Calculated properties

Crystal  Space group  Functional  Result
Sc3Al5O12  Ia-3d, #230  r2SCAN0  optical permittivity ε_opt 3.36; frequency of the softest optical mode at the Brillouin-zone center 140 cm-1; highest phonon frequency at Γ with the non-analytical term correction 953 cm-1
Rb2Ti4O9  C2/m, #12  r2SCANh  optical permittivity ε_opt 3.89; frequency of the softest optical mode at the Brillouin-zone center 59 cm-1; highest phonon frequency at Γ with the non-analytical term correction 964 cm-1
Mg4TeSe2S  P-4m2, #115  r2SCANh  optical permittivity ε_opt 4.28; frequency of the softest optical mode at the Brillouin-zone center 55 cm-1; highest phonon frequency at Γ with the non-analytical term correction 366 cm-1
MgZn3S4  P-43m, #215  HSEsol  optical permittivity ε_opt 4.86; frequency of the softest optical mode at the Brillouin-zone center 93 cm-1; highest phonon frequency at Γ with the non-analytical term correction 402 cm-1
Mg2HgF6  P42/mnm, #136  r2SCAN meta-GGA  optical permittivity ε_opt 2.33; frequency of the softest optical mode at the Brillouin-zone center 38 cm-1; highest phonon frequency at Γ with the non-analytical term correction 551 cm-1
CdZn2S3  Fdd2  r2SCANh  optical permittivity ε_opt 5.22; frequency of the softest optical mode at the Brillouin-zone center 48 cm-1; highest phonon frequency at Γ with the non-analytical term correction 341 cm-1
chalcopyrite BeSiSb2  -  HSEsol  optical permittivity ε_opt 11.48; frequency of the softest optical mode at the Brillouin-zone center 84 cm-1; highest phonon frequency at Γ with the non-analytical term correction 523 cm-1
Sr4CaO5  C2/m  r2SCAN0  optical permittivity ε_opt 3.23; frequency of the softest optical mode at the Brillouin-zone center 110 cm-1; highest phonon frequency at Γ with the non-analytical term correction 518 cm-1
K2HgSnTe4  I-42m  HSEsol  optical permittivity ε_opt 7.55; frequency of the softest optical mode at the Brillouin-zone center 33 cm-1; highest phonon frequency at Γ with the non-analytical term correction 205 cm-1
Sc2Ti2O7  C2/m  PBE0  optical permittivity ε_opt 3.92; frequency of the softest optical mode at the Brillouin-zone center 113 cm-1; highest phonon frequency at Γ with the non-analytical term correction 1015 cm-1
SrZn2O3  Pmn21, #31  r2SCAN meta-GGA  optical permittivity ε_opt 3.96; frequency of the softest optical mode at the Brillouin-zone center 69 cm-1; highest phonon frequency at Γ with the non-analytical term correction 621 cm-1; average polar-mode frequency ⟨ω⟩ 239 cm-1
Sr12Al14O33  P1  PBE0  optical permittivity ε_opt 2.56; frequency of the softest optical mode at the Brillouin-zone center 56 cm-1; highest phonon frequency at Γ with the non-analytical term correction 916 cm-1
BaCa3Ti4O12  P4/mmm  r2SCANh  optical permittivity ε_opt 5.26; frequency of the softest optical mode at the Brillouin-zone center -136 cm-1; highest phonon frequency at Γ with the non-analytical term correction 874 cm-1
chalcopyrite CdSiP2  -  HSE06 hybrid DFT  optical permittivity ε_opt 8.99; frequency of the softest optical mode at the Brillouin-zone center 71 cm-1; highest phonon frequency at Γ with the non-analytical term correction 515 cm-1
Y2Te4O11  C2/c, #15  r2SCANh  optical permittivity ε_opt 4.18; frequency of the softest optical mode at the Brillouin-zone center 44 cm-1; highest phonon frequency at Γ with the non-analytical term correction 836 cm-1
trirutile-type Li2GeF6  -  r2SCAN0  optical permittivity ε_opt 1.98; frequency of the softest optical mode at the Brillouin-zone center 74 cm-1; highest phonon frequency at Γ with the non-analytical term correction 714 cm-1